Formula, Space group, Theory, Remark, Effective mass of electrons [m_0]
Cs2PoI6, "I4/m, #87", vdW-DF, -, 0.41
Cs2SbO3F, I4mm, TASK, -, 0.53
Al4SbAs3, "P-43m, #215", revTPSS, -, 0.18
Zn4Mg3O7, "R3m, #160", AM05, -, 0.25
GaIn2Cd3P3Se3, "Cm, #8", r2SCAN+SOC, -, 0.08
Ba2WMoO8, I-4, r²SCAN, doubtful, 2.27
RhAlF6, "R-3, #148", WC, -, 4.54
Ga4CdP4S, "R3m, #160", r2SCAN+D3(BJ)-ATM, doubtful, 0.16
RuHfTe, "F-43m, #216", WC, doubtful: the gap is so narrow that the bands may be inverted, 0.14
CdCaNaSb, "F-43m, #216", PBEsol+D3(BJ), doubtful: the gap is so narrow that the bands may be inverted, 0.17
Al6P2As3Sb, "P3m1, #156", GGA-PBEsol, doubtful, 0.39
AlGa3N2P2, "Cmm2, #35", HSE, -, 0.16
K3PSe3S, Cm, GGA-PBEsol, -, 1.03
Sr2SnBi2, Cmc21, TASK, -, 0.26
Ca2InSbO6, C2/m, GGA-PBEsol, -, 0.38
CaZn3SeTeS2, Pmm2, DFT-LDA, -, 0.19
CdTlPCl6, "P312, #149", GGA-PBEsol, doubtful, 1.66
SnMg2GeAs2P2, "C2, #5", SCAN+rVV10, -, 0.13
GaIn5P6, "P-4m2, #115", r²SCAN, -, 0.08
SnPdLuLi, "F-43m, #216", r²SCAN, -, 0.48
Zn3Cd2STe4, "R3m, #160", HSE, -, 0.15
PbSrO3, "I4/mcm, #140", TASK, -, 0.27
GaCd2AgSe4, "I-42m, #121", r2SCAN+D3(BJ)-ATM, -, 0.10
In2MgSeS3, "P1, #1", DFT-LDA, -, 0.18